Calculated properties

(100)-oriented Sc4FeCo3 surface [I4/mmm, #139], thickness t = 10.8 Å; HSE06; work function 3.92 eV
CaLaS2, (110) film, about 12 Å thick ({100} on the underlying cubic axes), with Pb for the outermost Ca; WC; density of states within about 0.2 eV of the Fermi level 0.441 states/eV per atom
Ga2GeBi [I-42d, #122]; SevenNet-l3i5 (machine-learned potential); shear modulus (Hill average) 15.45 GPa; Young's modulus (Hill average) 42.23 GPa; elastic constant C11 68.53 GPa; elastic constant C12 45.70 GPa; elastic constant C13 45.25 GPa; elastic constant C33 65.66 GPa
Ta4Nb3V [P4/mmm, #123]; LDA; density of states within about 0.4 eV of the Fermi level 1.437 states/eV per atom
PdNb2Te5Se [Cm]; HISS; density of states within about 0.4 eV of the Fermi level 0.158 states/eV per atom
Rb5AgO2Te [P4/mmm], neutral Te-on-Ag antisite, 36-atom cell; DD-PBE0; calculated gap between filled and empty levels 2.254 eV; net spin moment of the cell 1 μB; largest spin moment on one atom 0.285 μB
Na2WO4 [I41/amd], Ta substituting for W, 1 in 4; LDA (remark: doubtful: it includes the strain energy of another functional's geometry); substitution energy 1.07 eV
(100)-oriented Nb2Au surface [P4/nmm, #129], thickness t = 6.7 Å; HSE06; work function 3.71 eV
Ti2TaMoC3 [P-1, #2]; HSE06; volume 11.6 Å³ per atom
Y2MnIr4Si3 [P-4m2, #115], point defect Sc_Y, substituted fraction x = 1/8; r²SCAN (remark: not the ground state); density of states within about 0.4 eV of the Fermi level 0.497 states/eV per atom; spin polarisation near the Fermi level -6.76 %; net spin moment of the cell 14.16 μB; largest spin moment on one atom 3.644 μB
Tl3SCl [C2/m, #12], point defect V_Cl⁰, 30-atom supercell, elemental reference states; r²SCAN+SOC (remark: doubtful: it includes the strain energy of another functional's geometry); formation energy 2.75 eV
TiSi4TaC6 [P3m1, #156], point defect V_C⁰ (site 6 of 6), 48-atom supercell; MS0; density of states within about 0.4 eV of the Fermi level 0.168 states/eV per atom
quadruple perovskite LaFe4Cu3O12, point defect V_Cu⁰, 40-atom supercell, elemental reference states; GGA-PBEsol; formation energy 1.74 eV
Mg2VI6 [P-31m, #162]; PET-OMat-S+D3(BJ) (machine-learned potential); elastic constant C44 4.95 GPa; Poisson's ratio (Hill average) 0.257
Co6Ga5Al [Cmmm, #65]; GGA-PBEsol; volume 11.4 Å³ per atom
ScHfPt4In2 [P-6m2, #187], point defect V_Hf⁰, 32-atom supercell, elemental reference states; PET-MAD-S 1.6 (machine-learned potential); formation energy 4.00 eV
IrPtNi3Al5 [P4mm]; GGA-PBEsol; bulk modulus 193 GPa
SrMgGe [Pnma, #62]; GW (G0W0@r²SCAN); calculated band gap 0.42 eV
(11-20)-oriented ordered Zr0.75Ti0.25As surface [P3m1, #156], thickness t = 3.7 Å; HSE06; work function 4.55 eV
(10-11)-oriented Fe3AlGe surface [R-3m, #166], thickness t = 16.8 Å; HISS; calculated band gap 0.00 eV
LuAl3C3 [P6_3/mmc, #194], point defect V_Al⁰ (3-fold site), 56-atom supercell; PBEsol+SOC (remark: doubtful: the moment doesn't fit the electron count, so bands are partly filled on this k-mesh); net spin moment of the cell 1.868 μB; largest spin moment on one atom 0.261 μB; largest orbital moment on one atom, in size 0.000 μB
Si2Te, point defect Bi_Te in a sheet, substituted fraction x = 1/8; TASK (remark: doubtful: the k-mesh, or the interpolation on it, may be too coarse); work function 3.90 eV
Y6Al2N [Fm-3m, #225]; SCAN+rVV10; density of states within about 0.2 eV of the Fermi level 0.792 states/eV per atom
MgIrZn, (110)-oriented slab, thickness: approx. 9 Å; HSE06; work function 4.32 eV
Ca4O3F2 [C2/m, #12], point defect S_O (6-fold site), substituted fraction x = 1/9; HSE06; substitution energy 2.40 eV
Mg2MnSe3 [Imm2], (100) surface, 4.2 Å film; GGA-PBEsol (remark: not the ground state); largest spin moment on one atom 4.222 μB
AgPtAu2Al4 [P2_1, #4]; AM05 (remark: doubtful: it includes the strain energy of another functional's geometry); formation energy -0.43 eV per atom
huntite-type TbAl3B4O12, point defect Cl_O (site 1 of 3), substituted fraction x = 1/24; GGA-PBEsol; net spin moment of the cell 11 μB; largest spin moment on one atom 5.393 μB
Nb6MoCr [I4/mmm, #139]; HSE06; density of states within about 0.4 eV of the Fermi level 0.899 states/eV per atom
(100)-oriented Ni2SnSb surface [Pmmn, #59], thickness t = 11.9 Å; HISS+SOC; density of states within about 0.2 eV of the Fermi level 0.398 states/eV per atom
(010)-oriented Pb3SeTe2 surface [Pmmn, #59], thickness t = 9.5 Å; HSE12; ionization energy 4.88 eV
Ba3W2O9 [R-3m, #166], point defect Cs_Ba (site 2 of 2), substituted fraction x = 1/6; r²SCAN; net spin moment of the cell 1 μB; largest spin moment on one atom 0.171 μB